YIrSi (yttrium iridium silicide) in #198 / r2SCAN meta-GGA / formation energy -1.08 eV per atom
intermetallic Co8Pt3 in #12 / r2SCAN meta-GGA / largest atomic moment 2.09 μB / magnetisation 1.42 T / size of the spin polarisation at Fermi level 71 % / lead of parallel spins over the best other order 63 meV per magnetic atom
Hf2ZrAlN (hafnium zirconium aluminum nitride) in #63, (150) surface / r2SCAN meta-GGA / surface energy 2.15 J/m²
Hf3Sn2C2 (hafnium tin carbide) in #166, (0001) surface / r2SCAN meta-GGA / surface energy 0.55 J/m²